Computed values

Calculations on the aqueous cleavage of the Si-Si bond of Si(OH)-Si under the dimer of a nine-atom cage cut from Si(100) and capped with H (a cluster model of silicon) by HF (with 3 extra explicit water molecules and 1 M etchant, via an associative route) with PBE0-D3(BJ)/SMD//B3LYP-D4 (remark: this method missed its lab check) yield a Gibbs free energy of association of the separated reactants into the reactant complex at 25 °C of 13.0 kJ mol⁻¹, a G_rel of the 1st intermediate (adduct, T = 25 °C, referenced to separated reactants) of 55.5 kJ mol⁻¹, a free energy of the Si–Si cleavage transition state TS2 at 25 °C relative to the reactants at infinite separation of 78.4 kJ mol⁻¹, a G(INT2) − G(separated reactants) at 25 °C (bond broken, new group on the center) of 68.1 kJ mol⁻¹, a G(TS3, 2 H transfers) − ΣG(isolated reactants) at 25 °C of 66.2 kJ mol⁻¹ and a Gibbs free energy of the product complex relative to the separated reactants at 25 °C of -60.3 kJ mol⁻¹.